When Sr3Sc4O9 (space group #146) is calculated with GGA-PBEsol (remark: doubtful), the hole mass (harmonic mean over directions) is 1.602 m_e.
When RuO4 (space group #15) (ε_biax = +1% in the (001) plane) is calculated with BEEF-vdW (remark: doubtful), the hole mass (harmonic mean over directions) is 5.545 m_e.
We ran r2SCAN+D3(BJ) on ordered In0.75Ga0.25Se (space group #156) (ε = -2.4% along [11-20], all other strain components zero) and found that its hole mass (harmonic mean over directions) is 0.256 m_e, its energy relative to the unstrained cell is 4.133 meV/atom and its uniaxial stress, positive in tension is -1.955 GPa.
We ran TASK on rock-salt SrO (space group Fm-3m) (+2% biaxial strain in the (110) plane) and found that its hole mass (harmonic mean over directions) is 1.282 m_e.
When NbIrSi (space group #216) is calculated with MN15-L, the hole mass (harmonic mean over directions) is 0.385 m_e.
We ran r2SCAN meta-GGA on Ru2As3P (space group Pm) and found that its hole mass (harmonic mean over directions) is 0.273 m_e.
We ran r2SCAN meta-GGA on MgTiF6 (space group #163) (remark: doubtful) and found that its hole mass (harmonic mean over directions) is 8.658 m_e.
When β-MgMoO4 (space group #12) is calculated with GGA-PBEsol (remark: doubtful), the hole mass (harmonic mean over directions) is 2.405 m_e.
We ran r2SCAN meta-GGA on ordered Cs0.25Rb0.75GdTe2 (space group #166) and found that its hole mass (harmonic mean over directions) is 0.340 m_e, its shear modulus (Hill average) is 17.21 GPa, its Young's modulus (Hill average) is 43.05 GPa, its elastic constant C11 is 53.78 GPa, its elastic constant C12 is 14.92 GPa and its elastic constant C13 is 18.07 GPa.
We ran rSCAN on BeHgMgS3 (space group #44) and found that its hole mass (harmonic mean over directions) is 0.537 m_e.
We ran r2SCAN meta-GGA on CsAlS2 (space group #15) and found that its hole mass (harmonic mean over directions) is 1.915 m_e, its shear modulus (Hill average) is 8.68 GPa, its Young's modulus (Hill average) is 22.35 GPa, its Poisson's ratio (Hill average) is 0.287 and its longitudinal speed of sound in a polycrystal is 3.124 km/s.
We ran r2SCAN meta-GGA on ordered Mg0.5Zn0.5SnP2O8 (space group #12) (ε_biax = -1.5% in the (001) plane) and found that its hole mass (harmonic mean over directions) is 1.910 m_e, its energy relative to the unstrained cell is 5.477 meV/atom and its mean in-plane stress, positive in tension is -4.763 GPa.
We ran GGA-PBEsol on TiSSe4O12 (space group #2) and found that its hole mass (harmonic mean over directions) is 1.175 m_e.
When C9H5F3MoO3 (space group #1) (pressurized to 4 GPa) is calculated with HSE06+D3(BJ) (remark: doubtful), the hole mass (harmonic mean over directions) is 5.888 m_e.
We ran HSE06 hybrid DFT on K2NbVS4 (space group #187) (remark: doubtful) and found that its hole mass (harmonic mean over directions) is 0.501 m_e.
When As4Se2S3 (space group #15) (ε = -3.6% along [100], all other strain components zero) is calculated with r2SCAN+D3(BJ), the hole mass (harmonic mean over directions) is 0.373 m_e, the median energy of the optical transitions is 3.907 eV, the energy relative to the unstrained cell is 7.925 meV/atom and the uniaxial stress, positive in tension is -2.867 GPa.